crystal & space group & theory & shear modulus (Hill average) [GPa] & Young's modulus (Hill average) [GPa] & elastic constant C11 [GPa] & elastic constant C12 [GPa] & elastic constant C13 [GPa] & elastic constant C33 [GPa] \\
\hline
HgZn₃S₃Se & P3m1 & PET-OMat-S (machine-learned potential) & 25.56 & 67.02 & 91.17 & 43.32 & 37.12 & 117.0 \\